Simulation summary

a-InGaZnO4 obtained at a quenching rate of 270 K ps⁻¹, O atom (bonded to 2 In and 2 Zn; 3.82 Å from the defect) at interstitial H (charge +1; as a hydroxyl; nearest metals Ga at 2.5 Å, In at 2.7 Å, Zn at 3.0 Å, In at 3.2 Å and Ga at 3.6 Å) | r²SCAN (remark: such values missed their lab check; a learned potential made the glass) | NQCC C_Q for ¹⁷O: -1.27 MHz | EFG asymmetry parameter η: 0.70
(101) face of alpha-cristobalite SiO2 carrying 4.9 hydroxyls per square nanometre as single silanols, Cl atom (in ClH2OSi; bonded to Si) of the adsorbed product of the step O-SiHCl2* + H2O → O-SiHCl(OH)* + HCl (earlier: SiHCl3 binds at O-H and loses Cl as HCl), surface coverage 0.61 nm⁻² | r2SCAN on r2SCAN+rVV10 geometries (remark: the product may have lower forms) | atoms-in-molecules (AIM) charge on Cl in the ground state: -0.76 e | net Bader charge of the core-ionized chlorine atom, core-hole charge included: 0.04 e | screening electrons gained by the adsorbate with the core hole (Bader count, which overstates charge transfer): 0.10